cubic Si (Fd3̄m), struck Si lattice atom, single 14.3 eV recoil along [0.77 -1 0.16] in a 144-atom cell at 0 K, 4-fold Si coordination, launched 43° from the vector to a bonded neighbour, initial line of flight passing 0.7 Å from the Si atom 3.8 Å ahead by PBEsol on r2SCAN geometries (remark: not checked against measurements) → maximum potential energy along the trajectory relative to the perfect crystal 10.17 eV